Formula & Space group & Method & Remark & Formation energy [eV per atom] \\
\hline
tetragonal Fe₆GaAl intermetallic & No. 123 & HSE06 & doubtful: it relaxed to a cell whose proportions differ from the given one's by over 8% & -0.15 \\
trigonal VSnS₃Se & No. 156 & TM & doubtful: it includes the strain energy of another functional's geometry & -0.47 \\